Formula	Space group	Method	Remark	Result
C15 PuNi2	-	PBEsol	-	spin polarisation near the Fermi level 83.07 %; largest spin moment on one atom 4.570 μB
CoNiPd2	P-6m2	PBEsol	-	spin polarisation near the Fermi level -77.50 %; shear modulus (Hill average) 77.13 GPa; Young's modulus (Hill average) 206.3 GPa; elastic constant C11 324.4 GPa; elastic constant C12 160.8 GPa; elastic constant C13 143.8 GPa
Cs2KVBr6	#225	TM	-	spin polarisation near the Fermi level 100 %; largest spin moment on one atom 1.879 μB
VSe	#194	r²SCAN	not the ground state	spin polarisation near the Fermi level 36.02 %; largest spin moment on one atom 2.716 μB